First-principles data

[optB88-vdW//rev-vdW-DF2] the reaction Al(dmap)(CH3)* → Al(dmap)* + CH3* on Al-terminated θ-CuAl2(001), dmap: 1-dimethylamino-2-propoxide (remark: this method puts whole depositions too far uphill): reaction energy with each species adsorbed separately = 0.32 eV
[RPBE//rev-vdW-DF2] *RuO3 → *RuO2 + *O on Ru(0001) predosed with oxygen to 9.8 atoms nm⁻², A = 1.02 nm² (remark: this method puts whole depositions too far uphill): reaction energy with each species adsorbed separately = -0.46 eV